Simulation summary

Formula; Symmetry; Theory; Remark; Top optical phonon [cm-1]
Sn6SiO8; F-43m; PBEsol; without LO-TO splitting; 822